First-principles data

Task: estimate the anisotropic Eliashberg theory in r2SCAN result for BaCu (space group P63/mmc) (spin-orbit: if heavy).
Answer: anisotropic Migdal–Eliashberg critical temperature T_c (r²SCAN, SOC-corrected where applicable) 0.0 K

Task: estimate the anisotropic Eliashberg theory in r2SCAN result for rhombohedral Ga₂Nb₃Ti₃ (space group R32) (spin-orbit: if heavy).
Answer: anisotropic Migdal–Eliashberg critical temperature T_c (r²SCAN, SOC-corrected where applicable) 20.9 K

Task: estimate the anisotropic Eliashberg theory in r2SCAN result for tetragonal Al₄Si (space group I4/m).
Answer: anisotropic Migdal–Eliashberg critical temperature T_c (r²SCAN, SOC-corrected where applicable) 5.6 K

Q: What does anisotropic Eliashberg theory in r2SCAN give for LiTiAlB6 (space group P6mm) (spin-orbit: if heavy)?
A: The anisotropic Migdal–Eliashberg critical temperature T_c (r²SCAN, SOC-corrected where applicable) is 26.7 K.

Task: estimate the anisotropic Eliashberg theory in r2SCAN result for ScMo2C2H (space group P-3m1) (spin-orbit: if heavy).
Answer: anisotropic Migdal–Eliashberg critical temperature T_c (r²SCAN, SOC-corrected where applicable) 12.5 K

Task: estimate the anisotropic Eliashberg theory in r2SCAN result for tetragonal Tc₂VSi (space group P4/mmm) (spin-orbit: if heavy).
Answer: anisotropic Migdal–Eliashberg critical temperature T_c (r²SCAN, SOC-corrected where applicable) 1.6 K

Q: What does anisotropic Eliashberg theory in r2SCAN give for cubic Nb₄Ba₃O₁₂ (space group Im-3m) (spin-orbit: if heavy)?
A: The anisotropic Migdal–Eliashberg critical temperature T_c (r²SCAN, SOC-corrected where applicable) is 0.0 K.

Task: estimate the anisotropic Eliashberg theory in r2SCAN result for Ti4NbN4 (space group P3m1).
Answer: anisotropic Migdal–Eliashberg critical temperature T_c (r²SCAN, SOC-corrected where applicable) 8.7 K

Q: What does anisotropic Eliashberg theory in r2SCAN give for hexagonal ScS (space group P6₃/mmc) (spin-orbit: if heavy)?
A: The anisotropic Migdal–Eliashberg critical temperature T_c (r²SCAN, SOC-corrected where applicable) is 0.1 K.

Q: What does anisotropic Eliashberg theory in r2SCAN give for BaMg3Zn2 (space group P6/mmm) (spin-orbit: if heavy)?
A: The anisotropic Migdal–Eliashberg critical temperature T_c (r²SCAN, SOC-corrected where applicable) is 1.2 K.

Q: What does anisotropic Eliashberg theory in r2SCAN give for rhombohedral VB₃ (space group R-3m) (spin-orbit: if heavy)?
A: The anisotropic Migdal–Eliashberg critical temperature T_c (r²SCAN, SOC-corrected where applicable) is 4.8 K.

Q: What does anisotropic Eliashberg theory in r2SCAN give for monoclinic ZrSc₅N₄ (space group C2/m)?
A: The anisotropic Migdal–Eliashberg critical temperature T_c (r²SCAN, SOC-corrected where applicable) is 0.0 K.